tetragonal IrNi₆Ag (P4/mmm, no. 123) by hybrid DFT (HSE06) -> calculated band gap 0.00 eV
CoSe, tellurium replacing selenium in a sheet, 1 out of 18 by DFT (LDA) -> work function 4.40 eV
Sb2Te2O7 (C2/m) by hybrid DFT (HSE06) -> density 5.348 g/cm³, lattice constant a 8.103 Å, lattice constant b 7.890 Å, lattice constant c 6.050 Å, β of the conventional cell 101.4 °, mean distance from Sb to its 6 nearest neighbours 2.356 Å
RhPtGe (F-43m) by PET-OMat-S (machine-learned potential) -> shear modulus (Hill average) 65.73 GPa, Young's modulus (Hill average) 175.4 GPa, elastic constant C11 316.2 GPa, elastic constant C12 105.9 GPa, elastic constant C44 47.53 GPa, Poisson's ratio (Hill average) 0.334